amorphous InGaZnO4 generated with a cooling rate of 270 K/ps, Zn atom (bonded to 4 O; 2.83 Å from the defect) at an O vacancy (charge 0; the missing O was bonded to 1 In, 1 Ga and 2 Zn; nearest metals In at 1.6 Å, Zn at 1.8 Å, Ga at 2.3 Å, Zn at 2.8 Å and Ga at 3.4 Å)
functional: HSE06 on r²SCAN geometries
remark: such values missed their lab check; a learned potential made the glass
quadrupole coupling C_Q of ⁶⁷Zn: 22.0 MHz

a-SiO2 (4.1 OH/nm²), tricarbonyl(cycloheptatriene)molybdenum adsorbed, 1.45 nm² surface unit cell
functional: transition-state theory on ωB97M-V//r²SCAN+rVV10
remark: not checked against measurements; one patch of a glass that a learned potential made; the slab has a lower form
Arrhenius activation energy of molecular desorption (250 °C): 1.04 eV
log10 of the rate constant of molecular desorption in s⁻¹ (150 °C): 6.7
log10 of the rate constant of molecular desorption in s⁻¹ (250 °C): 9.1
log10 of the rate constant of molecular desorption in s⁻¹ (350 °C): 10.7
log10 of the rate constant of molecular desorption in s⁻¹ (450 °C): 11.9